| crystal | system | functional | remark | result |
|---|---|---|---|---|
| silicon | interstitial C paired with interstitial H, charge 0, spin 1/2, about C1 symmetry, nucleus: C with 1 H at 1.10 Å and 3 Si at 1.84 to 1.91 Å, part of the defect, 1.84 Å from the atom with the most spin | hybrid DFT (HSE06) | rough, as it's sensitive to the k-mesh | isotropic ¹³C hyperfine coupling a 6.02 MHz; axial ¹³C hyperfine coupling b (A∥ = a + 2b) 2.24 MHz |
| germanium | substitutional Ru atom, in its lowest form at each charge | DD-r2SCAN | one charge would lose its carrier to a band | transition level above valence band (0/-1) 0.73 eV; pressure coefficient of the transition level's height above the valence band (0/-1) 11 meV/GPa; pressure coefficient of the transition level's depth below the conduction band (0/-1) 37 meV/GPa |
| polar-oriented Al0.25Ga0.75N with Si3N4 overlayers | Si atom (bonded to 4 N at 1.71 to 1.78 Å; 5.9 Å from the defect's centre; 5.0 Å into the amorphous Si3N4 from the interface at the N face (000-1) of Al0.25Ga0.75N) at interstitial H (charge +1; 1.5 Å into the amorphous Si3N4 from the interface at the metal face (0001) of Al0.25Ga0.75N) in a stack | hybrid DFT (HSE06) | one small model of the interface | intrinsic-atomic-orbital (IAO) charge of Si (ground state) 1.49 e |
| amorphous Al2O3 with 7.2 F per nm² | reaction F* + aniline → NHPh* + HF, 1.11 nm² cell | r2SCAN+rVV10 | one patch of a glass that a learned potential made; the slab has a lower form | Bader charge of the reacting Al atom at the transition state 2.58 e; Bader charge of the reacting F atom at the transition state -0.79 e; Bader charge of the reacting N atom at the transition state -1.49 e; Bader charge of the reacting H atom at the transition state 0.68 e |